According to r²SCAN+rVV10, Si₀.₅Ge₀.₅(100)-p(2×2) buckled dimers + 1.6 O/nm² (adsorbed on the bare surface) (1.23 nm² cell) (remark: a rebuilt layer, which a real surface needn't reach; from a provisional projection; one random arrangement of the alloy) has a mean ICOHP of the intact back bonds to Ge, Si before the modification (surface Si bonded to 2 O of the added atoms) of -5.23 eV and a mean ICOHP of the intact back bonds to Ge, Si after the modification (surface Si bonded to 2 O of the added atoms) of -5.39 eV.